Computed values

1. c-sodium tetraselenophosphate, Sb_Se, site fraction 1/16: DFT (LDA) net spin magnetisation per cell 1 μ_B, max. atomic spin moment ms 0.247 μ_B
2. Ca3PBr3 (Pm-3m), Cu substituting for Ca, 16.7% Cu: DFT-PBEsol (remark: doubtful: the moment doesn't fit the electron count, so bands are partly filled on this k-mesh) net spin magnetisation per cell 0.870 μ_B, max. atomic spin moment ms 0.204 μ_B
3. ZrCs2Se3 (Cmcm), Nb_Zr, site fraction 1/4: DFT-r2SCAN net spin magnetisation per cell 1 μ_B, max. atomic spin moment ms 0.632 μ_B
4. MnBiAsO5 (P-1), Cr substituting for Mn, 1 in 4: DFT-PBEsol net spin magnetisation per cell 1.002 μ_B, max. atomic spin moment ms 4.158 μ_B
5. CsBC4N4 (I41/a), Vac_Cs[0], 40-atom host supercell: DFT-PBEsol net spin magnetisation per cell 0.998 μ_B, max. atomic spin moment ms 0.026 μ_B
6. Cr3Hf4C2N5 (R3m), S_N (site 1 of 5), 6.67% S doping: DFT-HSE06 (remark: doubtful: the cells may differ in a second way, such as a distortion that only some of them made, so their differences needn't come from the stated change) net spin magnetisation per cell 24.65 μ_B, max. atomic spin moment ms 2.749 μ_B
7. Al4Ga2InP7 (Imm2), Ga_P[0] (site 2 of 7), 28-atom host supercell: DFT-r2SCAN (remark: doubtful: the moment doesn't fit the electron count, so bands are partly filled on this k-mesh) net spin magnetisation per cell 1 μ_B, max. atomic spin moment ms 0.191 μ_B
8. ScSe2, Ti substituting for Sc in a sheet, 1 in 12: r²SCAN+D3(BJ) net spin magnetisation per cell 1 μ_B, max. atomic spin moment ms 0.330 μ_B
9. Pb3MgSe2Te2 (R3m), Sb_Se (next to 3 Mg and 3 Pb), site fraction 1/8: r²SCAN+rVV10 (remark: doubtful: the moment doesn't fit the electron count, so bands are partly filled on this k-mesh) net spin magnetisation per cell 0.850 μ_B, max. atomic spin moment ms 0.210 μ_B
10. SeS2 (selenium disulfide) (P1), Ga_Se (site 1 of 2), site fraction 1/12: r²SCAN0 net spin magnetisation per cell 1 μ_B, max. atomic spin moment ms 0.217 μ_B
11. Mg2AgInTe4 (I-42m), Pb substituting for In, 1 in 5: DFT-r2SCAN net spin magnetisation per cell 1 μ_B, max. atomic spin moment ms 0.127 μ_B
12. rhombohedral TaBiBa2O6, La_Ta, site fraction 1/4: optB88-vdW (remark: doubtful: the moment doesn't fit the electron count, so bands are partly filled on this k-mesh) net spin magnetisation per cell 1.427 μ_B, max. atomic spin moment ms 0.122 μ_B
13. SnAgLa3S7 (P63), I_S (site 3 of 3), site fraction 1/28: r²SCAN+D3(BJ) net spin magnetisation per cell 1 μ_B, max. atomic spin moment ms 0.182 μ_B
14. MnCs2F5 (P4/mmm), Cd_Mn, site fraction 1/4: DFT-r2SCAN (remark: not the ground state) net spin magnetisation per cell 11 μ_B, max. atomic spin moment ms 3.296 μ_B
15. Hg3Te2Cl2 (I213), As substituting for Te, 1 in 8: DFT-r2SCAN net spin magnetisation per cell 1 μ_B, max. atomic spin moment ms 0.309 μ_B
16. Zr2TiGeO8 (C222), neutral Zr vacancy, 48-atom cell: DFT (LDA) net spin magnetisation per cell 4 μ_B, max. atomic spin moment ms 0.603 μ_B
17. cubic BaSnO3 (Pm-3m), Lu substituting for Sn, 1 in 8: DFT-PBEsol (remark: doubtful) net spin magnetisation per cell 0.263 μ_B, max. atomic spin moment ms 0.022 μ_B
18. Al2CaB2O7 (R32), Zn_Al, site fraction 1/8: r²SCAN+D3(BJ)-ATM net spin magnetisation per cell 1 μ_B, max. atomic spin moment ms 0.382 μ_B
19. Al2In2PAs3 (P-4m2), Si_P, site fraction 1/4: DFT-PBEsol (remark: doubtful) net spin magnetisation per cell 0.244 μ_B, max. atomic spin moment ms 0.051 μ_B
20. AlCoCl6, Ge_Co in a sheet, site fraction 1/4: DFT (LDA) (remark: doubtful: the cells may be in different spin or electronic states, so their differences needn't come from the stated change) net spin magnetisation per cell 10.98 μ_B, max. atomic spin moment ms 2.619 μ_B
21. RbCsC2 (Pnma), Vac_Cs[0], 32-atom host supercell: DFT-r2SCAN net spin magnetisation per cell 1 μ_B, max. atomic spin moment ms 0.039 μ_B
22. Rb3SbF6 (R3), S_F (site 1 of 2), site fraction 1/24: DFT-r2SCAN net spin magnetisation per cell 1 μ_B, max. atomic spin moment ms 0.257 μ_B
23. TiMg (P4/nmm), Mn_Mg, site fraction 1/18: r²SCAN+rVV10 (remark: doubtful) net spin magnetisation per cell 3.519 μ_B
24. Co3CuS8 (R-3), Ir substituting for Co, 1 in 6: DFT-HSE06 net spin magnetisation per cell 4 μ_B, max. atomic spin moment ms 1.330 μ_B
25. ZrS2 (zirconium disulfide) (P63mc), As_S (site 1 of 2), site fraction 1/16: rVV10 (remark: doubtful) net spin magnetisation per cell 0.222 μ_B, max. atomic spin moment ms 0.062 μ_B
26. BaO8Cl2 (Fddd), N substituting for O (2-fold site), 1 in 32: r²SCAN+D4 net spin magnetisation per cell 1 μ_B, max. atomic spin moment ms 0.487 μ_B
27. Pb3O4 (red lead) (Pbam), Cu_Pb (site 2 of 2), site fraction 1/12: DFT-PBEsol net spin magnetisation per cell 1 μ_B, max. atomic spin moment ms 0.527 μ_B
28. TlLiCs2Cl6 (Fm-3m), Vac_Cs[0], 30-atom host supercell: DFT-r2SCAN (remark: doubtful: the moment doesn't fit the electron count, so bands are partly filled on this k-mesh) net spin magnetisation per cell 0.766 μ_B, max. atomic spin moment ms 0.087 μ_B
29. Sn2PbMgTe4 (P2/m), Bi_Pb, site fraction 1/4: DFT-r2SCAN (remark: doubtful) net spin magnetisation per cell 0.349 μ_B, max. atomic spin moment ms 0.135 μ_B
30. Ga2S2Te (I41md), Mo_Ga, site fraction 1/16: r²SCAN+D3(BJ) (remark: doubtful: the run may have ended in a false, metastable or unconverged electronic or spin state) net spin magnetisation per cell 1 μ_B, max. atomic spin moment ms 0.676 μ_B
31. FeIr7 (I4/mmm), Ru substituting for Fe, 1 in 4: DFT-r2SCAN (remark: doubtful) net spin magnetisation per cell 4.234 μ_B
32. RbLaTl2I6 (R3), Cd substituting for Tl (site 1 of 2), 1 in 6: DFT-PBEsol net spin magnetisation per cell 0.995 μ_B, max. atomic spin moment ms 0.366 μ_B